Mg3ZnO4 [P63/mmc] by r2SCAN+rVV10 -> shear modulus 60 GPa, Young's modulus 157 GPa